Calculated properties

Within r2SCAN+rVV10, P [No. 64] (A17 structure with a shortest and b longest, pulled along [010], remaining stresses zero) is found to have an energy relative to the unstrained structure at 1% tensile strain of 0.3 meV/atom, an energy relative to the unstrained structure at 2.5% tensile strain of 1.6 meV/atom and an energy relative to the unstrained structure at 5% tensile strain of 5.7 meV/atom.
An ordered alloy with Mn on 1 of 16 Ru sites in Ru [P63/mmc] (neutral Ru15Mn cell of symmetry P-6m2, in tension along [0001], other stresses relaxed) was studied in DFT-r2SCAN, where its energy relative to the unstrained structure at 1% tensile strain equals 2.1 meV/atom, its energy relative to the unstrained structure at 2.5% tensile strain equals 13.0 meV/atom, its energy relative to the unstrained structure at 5% tensile strain equals 50.1 meV/atom, its energy relative to the unstrained structure at 7.5% tensile strain equals 106.7 meV/atom, its energy relative to the unstrained structure at 8.8% tensile strain equals 140.1 meV/atom and its energy relative to the unstrained structure at 10% tensile strain equals 175.2 meV/atom.
Within DFT-r2SCAN, AlN [No. 216] (shear plane (111), shear direction [-1-12], remaining stresses zero) (remark: past the first instability in r2SCAN) is found to have a strain energy at 42% shear strain of 662.3 meV/atom.
Within DFT-PBEsol, CoFe [No. 221] (shear plane (110), shear direction [001], remaining stresses zero) is found to have a strain energy at 1.4% shear strain of 1.0 meV/atom, a strain energy at 3.5% shear strain of 6.1 meV/atom, a strain energy at 7% shear strain of 24.1 meV/atom, a strain energy at 10.5% shear strain of 52.8 meV/atom, a strain energy at 14% shear strain of 90.4 meV/atom and a strain energy at 17.5% shear strain of 134.9 meV/atom.